At the r2SCAN+rVV10 level, a free-standing (011) film of 8 cation layers cut from polar orthorhombic (Pca21) HfO2 (polar axis c, 1×2 cell, with 3 × (F⁻ added on the positive face and O replaced by F on the negative face) per 74 Å² cell) (remark: not checked against measurements; it may have no barrier to the lower form; only metastable) shows a polar displacement in the film's middle as a share of the bulk's (along the bulk's direction) of 139 %, a polar displacement of the cations relative to the anions in the film's middle (in-plane magnitude) of 0.266 Å and a polar displacement of the cations relative to the anions in the film's middle (toward the positive face) of 0.299 Å.
At the r2SCAN+rVV10 level, a free-standing (111) film of 5 cation layers cut from polar orthorhombic (Pca21) Hf0.5Zr0.5O2 (polar axis c, Hf and Zr in alternate planes, at +1.5% biaxial strain, bare) (remark: not checked against measurements) shows a polar displacement in the film's middle as a share of the bulk's (along the bulk's direction) of 77 %, a polar displacement of the cations relative to the anions in the film's middle (in-plane magnitude) of 0.212 Å and a polar displacement of the cations relative to the anions in the film's middle (toward the positive face) of 0.057 Å.
At the r2SCAN+rVV10 level, a substrate-free ZrO2 film with a thickness of 6 cation layers, cut parallel to the (010) plane of the polar Pca21 crystal (polar axis ∥ c, double-sided H2O adsorption at 4 per 27 Å² per face) (remark: not checked against measurements) shows a polar displacement in the film's middle as a share of the bulk's (along the bulk's direction) of 91 %, a polar displacement of the cations relative to the anions in the film's middle (in-plane magnitude) of 0.264 Å and a polar displacement of the cations relative to the anions in the film's middle (out-of-plane magnitude) of 0.006 Å.